Computed values

compound & space group & method & small-sphere absorption in water over the 400–700 nm range [μm²/μm³] & small-sphere absorption in water over the 700–1350 nm range [μm²/μm³] \\
\hline
YPd2Ag & Fm-3m & r2SCAN meta-GGA & 24 & 8.9 \\
BaLaAgSi3 & Fmmm & r2SCAN meta-GGA & 12 & 6.5 \\
Y$_{2}$RhPd$_{3}$Ga$_{4}$ & P$\bar{4}$m2 & r2SCAN meta-GGA & 27 & 5.0 \\
Zr$_{6}$AgBi & Fmmm & r2SCAN meta-GGA & 14 & 5.2 \\
Mg$_{3}$TaPd$_{12}$ & P4/mmm & r2SCAN meta-GGA & 14 & 4.7 \\
YCo$_{4}$Al & F$\bar{4}$3m & r2SCAN meta-GGA & 16 & 5.2 \\
LaYBiTe & R3m & r2SCAN+rVV10 & 11 & 14 \\
Sr3YIn4 & P4/mmm & r2SCAN meta-GGA & 23 & 7.0 \\
Sr$_{2}$Ag$_{3}$GaAl$_{4}$ & P$\bar{4}$m2 & r2SCAN meta-GGA & 23 & 5.6 \\
Zr$_{5}$Ir$_{2}$ & C2/c & r2SCAN meta-GGA & 15 & 4.3 \\
MoRhPd & I4mm & r2SCAN meta-GGA & 9.0 & 2.4 \\
Ba$_{2}$AuZn$_{6}$Al & C2/m & r2SCAN meta-GGA & 17 & 4.3 \\
ScTiRh$_{6}$ & P4/mmm & r2SCAN meta-GGA & 11 & 2.6 \\
Ca$_{3}$MgCu$_{2}$ & C2/m & r2SCAN meta-GGA & 48 & 5.3 \\
Pd$_{2}$CuAu & R3m & r2SCAN meta-GGA & 19 & 4.3 \\
V3Te & Pm-3n & r2SCAN meta-GGA & 9.4 & 2.6 \\